DFT results

Ba4AsPCl2 [P2/m] by r2SCAN+rVV10 -> electron effective mass in a direction tilted 7 degrees from the perpendicular to the ab plane 0.45 m_e, me* at 7° from a 0.48 m_e, effective mass of electrons along the crystallographic b axis 0.49 m_e
tetragonal ZnTiSb [P4/nmm, no. 129] by r²SCAN -> distance between the nearest zinc and antimony atoms 2.72 Å, distance between the nearest titanium and zinc atoms 2.82 Å
tetragonal In3Cs2 [I4/mmm, no. 139] by r²SCAN -> shear modulus 12.0 GPa, Young's modulus of elasticity 29.2 GPa, ν 0.22, crystal density 4.97 g/cm^3, bulk modulus of elasticity 17.2 GPa, A^U 0.76
cubic CdCs6Br8 [Fm-3m, no. 225] by r2SCAN+rVV10 -> EFG Vzz (Cs) 6.95 ×10²¹ V/m², Cs quadrupolar asymmetry parameter ηQ 0.65, absolute value of eQV_zz/h at the cesium nucleus 0.577 MHz, highest-frequency Cs NQR line 0.118 MHz, EFG Vzz (Cd) 0.00 ×10²¹ V/m²
orthorhombic PdRhCa [Imma, no. 74] by r²SCAN -> Drude plasma energy ħΩ_p 4.34 eV, root-mean-square Fermi velocity 4.75 ×10⁵ m/s, resistivity–mean free path product (ρλ) 14.0 ×10⁻¹⁶ Ω m², lowest Drude plasma frequency 3.71 eV, maximum plasma frequency 5.22 eV, ρ0λ along the best axis 10.5 ×10⁻¹⁶ Ω m²
tetragonal In4Sc5Y [P4/mmm, no. 123] by r²SCAN -> maximum spin moment within an atomic sphere 0.44 μB
AcAg2F6 [C2/m] by HSE06 -> calculated band gap Eg 0.00 eV
monoclinic Ru2Si [C2/m, no. 12] by r²SCAN -> bare conduction-electron plasma energy Ep 4.15 eV, unscreened plasma energy (minimum over polarisation directions) 2.39 eV, solar absorptivity of the opaque material 38 %, T_lum (film thickness 10 nm) 12 %, spectral width of the indefinite-permittivity range 0.00 eV, interband ε2 averaged over 800–2500 nm 44